DFT results

LaYO4 in Cm
functional: r2SCAN meta-GGA
conduction-band effective mass: 1.28 m_0